LAK on r2SCAN geometries run on InGaZnO4 with an amorphous structure, O atom (bonded to 1 In, 1 Ga and 2 Zn; 2.75 Å from the defect) at interstitial H (charge +1; as a hydroxyl; nearest metals Ga at 2.4 Å, Zn at 2.4 Å, Zn at 2.5 Å, Zn at 2.8 Å and Ga at 2.9 Å) (remark: such values missed their lab check; a learned potential made the glass) finished: C_Q (e²qQ/h) of ¹⁷O = 2.12 MHz